DFT results

When Li3Au3Sn2 (R3m) is calculated with r2SCAN, the ΔE$_f$ is -0.5 eV per atom.